Calculated properties

compound; space group; system; theory; remark; result
Cs2ReFBr5; I4mm; (100) surface, 14.9 Å film; HSE06; not the ground state; surface formation energy 0.08 J m-2
orthorhombic Sc2Co2Zn; Immm, #71; (100) surface, 9.8 Å film; r2SCAN; -; electron work function 3.87 eV
monoclinic Ag4SiSe4; Cm, #8; (010) surface, 17.6 Å film; PBEsol; -; ionization potential (IP) 5.35 eV
monoclinic ordered Hf0.5Ti0.5Te2; P2/m, #10; nanosheet, 1 layer; optB88-vdW; -; cleavage energy 0.38 J m-2
monoclinic CsAuTeSe2; C2/c, #15; (001) surface, 7.3 Å film; r2SCAN; -; ionization potential (IP) 4.78 eV
orthorhombic PbO2; Pnma, #62; (100) surface, 16.3 Å film; HSE06; doubtful: this k-mesh is coarse for a metal; ionization potential (IP) 7.82 eV
SnTe5; -; film with its surfaces parallel to the (100) planes, about 11 Å thick; SOGGA; doubtful; N(E) within ~0.2 eV of EF 0.485 states/eV per atom
tetragonal La2Pd2PAsO2; P4mm, #99; As-site Si (Si_As), 1 in 4; r2SCAN; -; ΔE_sub 0.16 eV
A15 Ta3Sn; -; Ta-site W (W_Ta), 1 in 24; r2SCAN+SOC; -; N(E) within ~0.4 eV of EF 0.911 states/eV per atom
CaPd4Ge2; P42/mnm; -; r2SCAN; -; N(E) within ~0.4 eV of EF 0.437 states/eV per atom
trigonal EuMg2Sb2; P-3m1, #164; Sb-site As (As_Sb), 25% As; PBEsol+SOC; -; "N(E) within ~0.4 eV of EF 1.103 states/eV per atom; net μ_spin per cell 13.91 Bohr magnetons; largest local spin magnetic moment μ_spin 6.562 Bohr magnetons; maximum absolute local orbital moment 0.292 Bohr magnetons"
rhombohedral AuCu5Sn6; R-3, #148; (11-20) surface, 7.2 Å film; r2SCAN; -; "mean NN distance 2.554 Å; film thickness measured between the outermost atomic centers 5.627 Å; min. internuclear distance 2.464 Å"
AsO2; Pnma; sheet, 1 layer; HSEsol; -; theoretical band gap 5.46 eV
monoclinic Pd5Ag7; C2/m, #12; (100) surface, 12.9 Å film; PBEsol; -; surface formation energy 1.40 J m-2
AuCu2Zn; I4/mmm; (100) surface, 7.5 Å film; rMS-RPBEl; doubtful: it includes the strain energy of another functional's geometry; surface formation energy 1.26 J m-2
monoclinic HfSe3; P21/m, #11; nanosheet, 3 layers; rVV10; -; CBM depth below vacuum 5.27 eV
monoclinic Ti2MnTe6; C2/m, #12; -; HSE06; doubtful: it includes the strain energy of another functional's geometry; formation enthalpy -0.65 eV atom⁻¹
orthorhombic BiInS3; Pnma, #62; -; HSE06; -; formation enthalpy -0.52 eV atom⁻¹
orthorhombic CuRhSiS4; Imma, #74; neutral Si self-interstitial (Si_i), 56-atom cell, from the pure elements; BLYP; -; E_f 2.80 eV
monoclinic NiAuZn3; P21/m, #11; -; PET-OMat-S (machine-learned potential); -; mean atomic volume 14.3 A^3/atom
CaYSeS; R3m; neutral Y interstitial, 28-atom cell, from the pure elements; optB88-vdW; doubtful: it includes the strain energy of another functional's geometry; E_f 5.12 eV
tetragonal Zr4CrZn3; P4/mmm, #123; -; r2SCAN; without LO-TO splitting; highest phonon wavenumber at q = 0 (without LO–TO splitting) 225 cm⁻¹
monoclinic La4CSe3; P2/c, #13; -; r2SCAN+D3(BJ); -; N(E) within ~0.4 eV of EF 0.384 states/eV per atom
orthorhombic Y2Pt; Pnma, #62; (001) surface, 17.4 Å film; r2SCAN; -; theoretical band gap 0.00 eV